We ran PET-OMat-S (machine-learned potential) on MoCo2Pt (I4/mmm, No. 139) (under 7.5 GPa pressure) and found that its cell volume per atom is 12.7 A^3/atom.